Computed values

## Ge(110) terminated with one H per outermost Ge atom, etch step Cl2(g) → Cl (on a further H) + Cl (on the site's own Ge and its neighbour Ge), with the surface's Ge-Ge (the named bond) and Ge-Ge and Ge-H parted, which frees HCl (the first reaction of Cl2 near the Ge-Ge back bond of (*Ge)(*GeH)GeCl2; once the site has reacted with 1 HCl), 1.36 nm² supercell
r²SCAN+rVV10 results
Cl–Cl distance at the saddle point, bond broken by the reaction: 2.15 Å
minimum possible magnitude of the TS imaginary frequency: 101 cm-1